Crystal, Symmetry, System, Method, Remark, Result
ordered Hf0.5Zr0.5O2, #7, "carbon-on-oxygen substitution complexed with a lanthanum-on-zirconium substitution, polar orthorhombic phase, Hf and Zr in alternate (001) planes, charge -1, at a 4-fold site of O, C1 symmetry, local vibrational mode: the only one, an asymmetric Hf-C-Zr stretch", HSE06 at r²SCAN's lattice, "its lab check passed, but had no case like this", ν_harm 873 cm⁻¹
(111) face of bare aluminum, -, "ordered monolayer of the carboxylic acid C12H24O2 (R-COOH → RCOO* + ½ H2, R = undecyl), molecular coverage 3.63 nm⁻², 1 per periodic cell", optB88-vdW on rev-vdW-DF2 geometries, not checked against measurements; a thicker slab binds a little more weakly, reaction energy per molecule relative to the uncoated surface and gas-phase molecules (negative = favorable) -3.09 eV
zircon-type ZrSiO4, -, "silicon monovacancy, net spin moment: 1 μB for charge -1, 0 μB for charge -2, metastable defect configuration for charge -1", r2SCAN, one charge is never the lowest (negative U); such values missed their lab check, "spectral width of the emission at T = 0 K (e⁻ capture, initial q = -1) 0.53 eV; photoluminescence linewidth at 0 K for recombination of a valence-band hole with the defect in charge state -2 0.48 eV"
polar Pca2₁ phase of ZrO2 with 6.25 cat.% Nd and compensating vacancies on 1.56% of O sites, -, "(001) film, -2% biaxial strain, Zr30Nd2O63 SQS cell, homogeneous polarization switching via the tetragonal phase", r2SCAN, the same calculation in r2SCAN+rVV10 missed its lab check; real films switch at far lower fields, intrinsic Ec from the steepest slope of the path (forward) 8.3 MV/cm; intrinsic Ec from the steepest slope of the path (backward) 3.4 MV/cm
BiSbTe3, #10, "silver-on-antimony substitution, ordered compound, μi set to the pure elements", r²SCAN+rVV10 with HSE06 band edges, an unsure finite-size correction; not checked against measurements, defect formation energy at mid-gap 0.27 eV; defect charge state q (EF at midgap) -2 e
AlN, -, "boron-on-aluminum substitution complexed with a scandium-on-aluminum substitution, ground-state structure at each charge state q", DD-r²SCAN, not checked against measurements, acceptor level (0/-1) above Ev 6.08 eV; rate of change with pressure of ET − EV for the (0/-1) level 12 meV/GPa; pressure coefficient of the depth of the (0/-1) charge transition level below the conduction band edge 31 meV/GPa
GaP, -, "fluorine-on-phosphorus substitution, charge state +2, F relaxed off-center", r²SCAN + T-matrix, not checked against measurements; the defect's scattering is probably a little low; a charged defect's resonance can depend on the cell's size, "f_res,min from the phonon scattering phase shifts, sharp or broad resonance 2.5 THz"
Lu2Ni2Al, #71, -, RPBE + Boltzmann transport, the same calculation in r2SCAN missed its lab check, "ρph along the a axis at 295 K 11.7 μΩ cm; electron-phonon resistivity at 295 K along [010] 45.7 μΩ cm; electrical resistivity due to phonon scattering at 295 K, current along c 24.2 μΩ cm; orientationally averaged phonon-limited resistivity at 295 K 20.2 μΩ cm"
amorphous In-Ga-Zn-O (In:Ga:Zn = 3:2:1), -, "Ga atom (bonded to 5 O at 1.85 to 2.07 Å), quenched structure 7, no defects", r2SCAN, such values missed their lab check; a learned potential made the glass, nuclear quadrupole coupling constant C_Q of ⁷¹Ga -26.9 MHz; electric-field-gradient (EFG) asymmetry η 0.28
PdSi, #62, "isolated [010] nanowire with a diameter of 0.57 nm, made, 6-atom Pd3Si3 repeat unit", RPBE on rescaled r²SCAN geometries, not checked against measurements, excess energy with respect to bulk at 0 K 0.858 eV per atom; excess energy per unit nominal surface area at 0 K 1.30 J m⁻²
Y-doped tetragonal (P42/nmc) HfO2 with Y on 6.25% of cation sites and compensating vacancies on 1.56% of O sites, -, "coherent with the (001) plane of the polar phase at +1% biaxial strain, in its own most stable orientation, one SQS supercell (Hf30Y2O63)", LDA, "the same calculation in r2SCAN+rVV10 missed its lab check; the tetragonal cell is distorted, and is tetragonal only on average", film energy relative to the polar orthorhombic phase (Pca2_1) film 38.7 meV per formula unit
Mo3Al, Pm-3n, "Cr3Si-type structure, in tension along [110], other stresses relaxed", r2SCAN, -, energy relative to the unstrained structure at 1% tensile strain 1.4 meV/atom; energy relative to the unstrained structure at 2.5% tensile strain 8.6 meV/atom; energy relative to the unstrained structure at 5% tensile strain 32.7 meV/atom; energy relative to the unstrained structure at 7.5% tensile strain 69.7 meV/atom; energy relative to the unstrained structure at 10% tensile strain 117.0 meV/atom; energy relative to the unstrained structure at 12.5% tensile strain 172.2 meV/atom
gaseous IrH(CH3)Cp, -, -, ωB97X-D3(BJ), -, total dipole moment 3.08 D
amorphous In-Ga oxide (In:Ga = 1:5), -, "O atom (bonded to 3 Ga; 2.89 Å from the defect) at an O vacancy (charge 0; the missing O was bonded to 1 In and 2 Ga; nearest metals Ga at 1.4 Å, In at 2.0 Å, Ga at 2.7 Å, Ga at 2.9 Å and Ga at 3.3 Å)", r2SCAN, such values missed their lab check; a learned potential made the glass, ¹⁷O NMR quadrupolar coupling parameter C_Q 5.50 MHz; electric-field-gradient (EFG) asymmetry η 0.11
hydroxylated (0001) surface of α-Al2O3 at a bridging OH coverage of 15.3 nm⁻², -, "band of the O-H stretch of hydrogen-bonded OH bonded to two Al (the 4th highest in wavenumber of 4 such; one mode per cell) at the reacting site after the step O-H* + (O)2HfCl2* → (O)3HfCl* + HCl (earlier: HfCl4 binds at O-H and loses Cl as HCl, then the grafted group loses Cl as HCl to another O-H), supercell cross-section 1.4 nm²", r²SCAN+rVV10, such values missed their lab check in r2SCAN+rVV10; the product may have lower forms; rough for a hydrogen-bonded group, anharmonic frequency (Morse estimate) 3440 cm⁻¹
free-standing (100) nanosheet of β-Ga2O3 (C2/m) containing 6 layers of cations, -, "hkl for a, b, c = 12.2, 3.0, 5.8 Å, (2×1) lateral supercell, no adsorbates, 2 Zn_Ga and 1 V_O in each 35 Å² surface cell, dopants in the first subsurface cation layer", one-shot HSE06 on r²SCAN+rVV10 orbitals and geometries, the same calculation in r2SCAN+rVV10 missed its lab check, "E_seg (vs. film center, < 0 favorable) -0.043 eV per Zn"
hydroxylated m-HfO2(-111) slab with 2.3 singly coordinated and 2.3 bridge-bonded OH groups per nm² of surface, -, "adsorbed product of the step O-Si(OEt)3* + H2O → O-Si(OH)(OEt)2* + EtOH (earlier: Si(OEt)4 binds at O-H and loses OEt as EtOH), 0.76 nm⁻² coverage", r²SCAN on r²SCAN+rVV10 geometries, the product may have lower forms, E_vac(with adsorbate) − E_vac(without adsorbate) -0.35 eV
amorphous In-Ga oxide (In:Ga = 3:1), -, "In atom (bonded to 5 O at 2.01 to 2.24 Å), defect-free, quenched sample 7", r2SCAN, "such values missed their lab check, which had only other elements; a learned potential made the glass; the sign means little, as η is near 1", ¹¹⁵In NMR quadrupolar coupling parameter C_Q 265 MHz; electric-field-gradient (EFG) asymmetry η 0.98
C11b WSi2 with Al substituted on Si sites at the (103)[010] symmetric tilt grain boundary, -, Γ = 1/1.00 atoms/nm², RPBE, not checked against measurements, "E_seg,min (from a substitutional site in bulk WSi2, negative if bound) -0.24 eV"
ZnO, -, "silver-on-zinc substitution complexed with a sodium-on-zinc substitution, charge state 0, S = 1, approximately Cs symmetry", DD-PBE0 on HSE06 geometries, -, net spin magnetization summed over all Ag sites 0.60 electrons; net spin magnetization summed over all Na sites 0.00 electrons; net spin magnetization summed over all O sites 1.35 electrons; net spin magnetization summed over all Zn sites 0.05 electrons
regular Si–O bond in the interfacial region of SiO2 on Si(001), -, "0.7 Å into the amorphous SiO2 from interface 1, total charge 0, reaction: among the atoms of Si-O + HCl, a step that breaks Cl-H and forms Si-Cl and O-H", r²SCAN + transition-state theory with a kT/h prefactor, one path at one site in one model; a more direct path may be much lower; not checked against measurements, log10(kf/s⁻¹) with zero-point energy correction at 125 °C -9.0; log10(kf/s⁻¹) with zero-point energy correction at 400 °C 0.2; log10 of the ZPE-corrected reverse rate constant in s⁻¹ at 125 °C 10.9; log10 of the ZPE-corrected reverse rate constant in s⁻¹ at 400 °C 12.0
In_Hf near the a-HfO2/a-InGa3Zn2O8 interface, -, "interface 2, 0.6 Å into amorphous HfO2, O coordination 6, Fermi energy at the top of the a-InGa3Zn2O8 valence band, referenced to tetragonal In and hcp Hf", HSE06, one site in one model; includes a wider rearrangement of the stack; not converged with the cell's size; a hybrid's energy for a metal is a doubtful reference; not checked against measurements, defect formation energy in charge state +1 5.35 eV
Si, #227, "substitutional Cu on the Si site at the 30° Shockley partial dislocation, Burgers vector 1/6⟨112⟩, line along ⟨110⟩, glide plane (111), core structure: glide set, with its core atoms paired along the line, one defect per 15.4 Å of line", r2SCAN, this method missed its lab check, "segregation energy to the dislocation with EF at VBM + 0.14 eV, sign chosen so that positive means attraction 1.22 eV; segregation energy to the dislocation with EF at VBM + 0.73 eV, sign chosen so that positive means attraction 1.32 eV"
Cl-covered Ge(001)-2×1, -, "reaction GeCl2(g) + Cl* → GeCl3* (insertion in a surface bond) at a surface Ge atom, periodic surface cell, 2.56 nm²", ωB97M-V//r²SCAN+rVV10 with a CCSD(T) cluster correction, not checked against measurements, "reactant adsorption energy (negative if bound) -0.33 eV; overall reaction energy, from the separated reactants to the product -0.92 eV"